Computed values

Calculations on Li4GeS3O [Cmc21] with SevenNet-0+D3(BJ) (machine-learned potential) (remark: doubtful: the cell and its end members may not have kept one structure) yield an alloy formation enthalpy from the Cmcm parent compounds Li4GeO4 and Li4GeS4 of 54.00 meV per atom.